Simulation summary

Compound & Case & Method & Remark & ΔE$_B$(Cl 2p3/2) vs. Si-bound Cl in SiMe3Cl(g) [eV] \\
\hline
hydroxylated monoclinic ZrO$_2$($\bar{1}$11) surface (4.5 bridging OH/nm²) & Cl atom (bonded to Si, and to Zr of the surface) of intact adsorbed SiMe3Cl, adsorbate coverage of 0.75 per nm² & HSE06 ΔSCF on r2SCAN+rVV10 geometries & not checked against measurements; at best metastable, as a reacted form is lower & -0.52 \\